low-cristobalite SiO<sub>2</sub>(101) carrying 4.9 single (Q³) SiOH groups per 100 Å², reaction O-SiH3* + iPrOH → O-SiH2(OiPr)* + H2 (co-reactant's ligand exchange; following O-H* + SiH3(NiPr2) → O-SiH3* + HNiPr2; the grafted Si is bonded to one O of the surface), periodic cell with a 1.63 nm² cross section by r2SCAN+rVV10 => Si-O distance at the transition state (a bond that the reaction forms) 1.76 Å, H-O distance at the transition state (a bond that the reaction forms) 1.36 Å, H-H distance at the transition state (a bond that the reaction forms) 1.04 Å, O-H distance at the transition state (a bond that the reaction breaks, shorter of two) 1.08 Å, O-H distance at the transition state (a bond that the reaction breaks, longer of two) 1.18 Å, Si-H distance at the transition state (a bond that the reaction breaks) 1.79 Å